Simulation summary

With HSE06, we obtain for Au on the Si site in 3C-SiC (F-43m, No. 216) (3C polytype, charge +1, spin 1, about C1 symmetry, nucleus: Au with 4 C at 2.10 to 2.12 Å, part of the defect, 2.12 Å from the atom with the most spin) (remark: transition-metal guests' couplings missed their lab check; the ground state is unsure; the orbital term is left out, and may be large) a ¹⁹⁷Au principal hyperfine coupling constant of smallest magnitude of -63.6 MHz, a middle-magnitude ¹⁹⁷Au hyperfine A-tensor eigenvalue of -67.1 MHz, an A(¹⁹⁷Au) principal value (largest in magnitude) of -99.3 MHz and a core-polarization contribution to the isotropic ¹⁹⁷Au hyperfine coupling of -14.1 MHz.
With HSE06, we obtain for a complex of Au at a substitutional site and In at a substitutional site in diamond cubic Si (Fd-3m, No. 227) (charge -1, spin 1/2, about Cs symmetry, nucleus: Au with 3 Si at 2.35 to 2.39 Å and 1 In at 2.74 Å, part of the defect, 2.38 Å from the atom with the most spin) (remark: transition-metal guests' couplings missed their lab check; the orbital term is left out, and may be large) a ¹⁹⁷Au principal hyperfine coupling constant of smallest magnitude of 1.17 MHz, a middle-magnitude ¹⁹⁷Au hyperfine A-tensor eigenvalue of -51.6 MHz, an A(¹⁹⁷Au) principal value (largest in magnitude) of -61.5 MHz and a core-polarization contribution to the isotropic ¹⁹⁷Au hyperfine coupling of -4.67 MHz.
With HSE06, we obtain for Au on the Sn site in cassiterite (SnO2) (charge -1, spin 1, about D2h symmetry, nucleus: Au with 6 O at 2.13 to 2.16 Å, part of the defect and with the most spin) (remark: transition-metal guests' couplings missed their lab check; the ground state is unsure; the orbital term is left out, and may be large) a ¹⁹⁷Au principal hyperfine coupling constant of smallest magnitude of -139 MHz, a middle-magnitude ¹⁹⁷Au hyperfine A-tensor eigenvalue of -142 MHz, an A(¹⁹⁷Au) principal value (largest in magnitude) of -147 MHz and a core-polarization contribution to the isotropic ¹⁹⁷Au hyperfine coupling of -93.4 MHz.